Computed values

| compound | theory | remark | result |
|---|---|---|---|
| Pm-3m KZnF₃(110) grown on Pm-3m BaSnO₃(110), coincidence cell 2 | r2SCAN+rVV10 | - | work of interfacial separation 2.28 J/m2; shortest film–substrate distance 1.91 angstrom; interface dipole (ID) 0.316 eV |
| I41/amd TbPO4(110) on 4H SiC(10-10) | r2SCAN+rVV10 | - | work of interfacial separation 0.948 J/m2; shortest film–substrate distance 1.55 angstrom; interface dipole (ID) -0.968 eV |
| P-3m1 MgBr₂(0001) grown on R-3m AgScO₂(01-12) | r2SCAN+rVV10 | - | work of interfacial separation 0.322 J/m2; shortest film–substrate distance 3.17 angstrom; interface dipole (ID) -0.374 eV |
| Fm-3m BaS(100) on R-3m Ba2NF(10-14) | r2SCAN+rVV10 | - | work of interfacial separation 0.411 J/m2; shortest film–substrate distance 2.77 angstrom; interface dipole (ID) 0.388 eV |
| Fm-3m KF(100) grown on Immm CsO(011) | r2SCAN+rVV10 | - | work of interfacial separation 0.183 J/m2; shortest film–substrate distance 3.25 angstrom; interface dipole (ID) 0.335 eV |
| F-43m AlP(110) grown on I-42d CuGaS₂(110) | r2SCAN+rVV10 | - | work of interfacial separation 1.89 J/m2; shortest film–substrate distance 2.23 angstrom; interface dipole (ID) -0.0602 eV |
| F-43m AgI(110) grown on Pn-3m SiC₂N₄(110) | r2SCAN+rVV10 | - | work of interfacial separation 0.170 J/m2; shortest film–substrate distance 2.17 angstrom; interface dipole (ID) 0.229 eV |
| Pm-3m Ti₃AlN(111) grown on P6₃/mmc BN(0001) | r2SCAN+rVV10 | this method failed a lab check: work of separation | work of interfacial separation 0.450 J/m2 |
| F-43m InP(110) grown on Pca2₁ HfO₂(110) | r2SCAN+rVV10 | - | work of interfacial separation 0.879 J/m2; shortest film–substrate distance 2.19 angstrom; interface dipole (ID) 1.12 eV |
| Fm-3m RbCl(100) grown on Pa-3 MgSe₂(100) | r2SCAN+rVV10 | - | work of interfacial separation 0.281 J/m2; shortest film–substrate distance 3.35 angstrom; interface dipole (ID) -1.14 eV |
| Fm-3m Li2Se(110) on F-43m SiC(110) | r2SCAN+rVV10 | - | work of interfacial separation 1.65 J/m2; shortest film–substrate distance 2.08 angstrom; interface dipole (ID) -1.62 eV |
| P4₂/mnm SnO₂(101) grown on Pmc2₁ ScAlN₂(100) [wurtzite (11-20)], coincidence cell 3 | r2SCAN+rVV10 | - | work of interfacial separation 3.22 J/m2; shortest film–substrate distance 1.78 angstrom; interface dipole (ID) 0.922 eV |
| Fm-3m Au(110) grown on R-3c Al₂O₃(01-12), coincidence cell 2 | r2SCAN+rVV10 | this method failed a lab check: work of separation | work of interfacial separation 0.897 J/m2 |
| Fm-3m PtIn₂(111) grown on P6₃/m Si₃N₄(10-10), coincidence cell 2 | r2SCAN+rVV10 | this method failed a lab check: work of separation | work of interfacial separation 1.87 J/m2 |
| P6₃/mmc MoS₂(0001) grown on F-43m CdTe(111)B | r2SCAN+rVV10 | - | work of interfacial separation 0.343 J/m2; shortest film–substrate distance 2.98 angstrom; interface dipole (ID) -0.235 eV |
| Pnma LaScO₃(100) grown on Pm-3m PbTiO₃(110) | r2SCAN+rVV10 | - | work of interfacial separation 2.75 J/m2; shortest film–substrate distance 1.98 angstrom; interface dipole (ID) 0.251 eV |